A 2D sheet of GeO was studied in DFT (PBEsol), where its CBM effective mass equals 0.40 m_0. ordered Hf$_{0.5}$Zr$_{0.5}$O$_2$ (P$\bar{4}$m2) (under biaxial strain of +1.6% in the (001) plane) was studied in DFT (PBE), where its CBM effective mass equals 0.84 m_0. ordered In$_{0.5}$Al$_{1.5}$O$_3$ (R3) was studied in DFT (LDA), where its CBM effective mass equals 0.36 m_0. Within DFT (r2SCAN), LaLuSc$_2$O$_6$ (P$\bar{3}$m1) (under biaxial strain of +0.5% in the (0001) plane) is found to have a CBM effective mass of 0.95 m_0. LiAgTa2O6 (R3) (-1.5% biaxial strain in the (0001) plane) was studied in DFT (PBE), where its CBM effective mass equals 0.91 m_0. KSbO$_2$ (C2/c) was studied in DFT (PBE), where its CBM effective mass equals 0.67 m_0. Within DFT (PBEsol), ordered Mg$_{0.5}$Zn$_{0.5}$O (Cm) (under biaxial strain of +1.5% in the (001) plane) is found to have a CBM effective mass of 0.26 m_0. Within DFT (PBEsol), CdLaScO$_4$ (I4mm) is found to have a CBM effective mass of 0.68 m_0.